First-principles data

## monoclinic Nb2AsP [Pc, No. 7], shear strain of +5.4% between the [100] and [010] directions
HSE06 hybrid DFT results
ΔE vs. the undeformed cell: 13.54 meV/atom
shear stress σs: 4.322 GPa

## tetragonal CaZnPN [P4/nmm, No. 129]
GGA-PBEsol results
heat of formation: -0.63 eV/atom

## Sc4NS3 [Cmmm]
GGA-PBEsol results
average volume per atom: 15.6 Å3/atom

## tetragonal ZrTiPt2Si2 [P-4m2, No. 115], (100) in-plane biaxial strain of -2.4%
GGA-PBEsol results
remark: doubtful
total (electronic + ionic) dielectric constant: 21.6